PBE run on ScTlGe (space group F-43m) (remark: doubtful: the cell is unstable against strain in DFT) finished: elastic tensor component C11 = 14.85 GPa, elastic tensor component C12 = 62.50 GPa, elastic tensor component C44 = -26.80 GPa